Simulation summary

crystal  symmetry  system  theory  remark  result
wurtzite gallium mononitride  P6_3mc, hexagonal  substitutional Mg impurity at the Ga site adjacent to a N vacancy defect, charge +1, spin 1/2, about Cs symmetry, nucleus: Ga with 4 N at 1.93 to 2.00 Å, 6.25 Å from the atom with the most spin  hybrid DFT (HSE06)  this charge is never the stable one; rough, as it's sensitive to the k-mesh; the isotropic part lacks core polarization  gallium-69 contact hyperfine constant 24.2 MHz; anisotropic part (A∥ − a_iso)/2 of the ⁶⁹Ga hyperfine interaction 1.36 MHz
a-Ta2O5 slab with 4.7 surface OH per nm²  -  reaction O-[C3H9Si]* + MoO2Cl2 → O-MoOCl2(O[C3H9Si])* at a full inhibitor layer of (dimethylamino)trimethylsilane (bound by SiMe3(NMe2) + H* → SiC3H9* + C2H7N; 3.9 per nm²), 1.27 nm² cell  ωB97M-V//r2SCAN+rVV10  not checked against measurements; one patch of a glass that a learned potential made; the slab has a lower form  TS energy relative to separated reactants 1.85 eV; ETS − EIS, with the adsorbed state as initial state (IS) 2.29 eV; reaction energy before product desorption, relative to the separated reactants 0.34 eV
dissociation step *CH2C → *CH2 + *C on the (110) facet of NiAl terminated by both Al and Ni  -  -  harmonic transition-state theory on r2SCAN+rVV10//rev-vdW-DF2  the same calculation in rev-vdW-DF2 missed its lab check on barriers  log10 k_fwd (s⁻¹) at 200 °C -4.5; log10 k_fwd (s⁻¹) at 300 °C -1.4; log10 k_fwd (s⁻¹) at 400 °C 0.7; log10 of the reverse reaction rate per site in s⁻¹ at unit coverages and 300 °C 4.2
amorphous InGaZnO_x (In/Ga/Zn molar ratio 4/1/1)  -  H atom (neighbours In at 1.75 Å (which has 5 O), In at 2.05 Å (6 O); nearest O at 2.25 and 2.54 Å) at interstitial H (charge -1; as H on metal; nearest metals In at 1.7 Å, In at 2.1 Å, In at 3.1 Å, Ga at 3.2 Å and Ga at 3.4 Å)  HSE06 on r2SCAN geometries  such values missed their lab check, which had only other elements; a learned potential made the glass; usually not the lowest form at this charge  ²H quadrupole coupling constant C_Q 0.075 MHz; EFG tensor asymmetry 0.16